r2SCAN with HSE06 band edges run on BaCu₂SnS₄ (space group P3₁21), Cu vacancy defect (Vac_Cu) finished: (−/0) acceptor level above the valence band = 0.07 eV, (−/0) acceptor level below the conduction band = 1.53 eV
r²SCAN run on CdGeAsP (space group I212121), (110) surface, ending in As over CdGe, from the bulk band edges finished: conduction band minimum below the vacuum level = 4.46 eV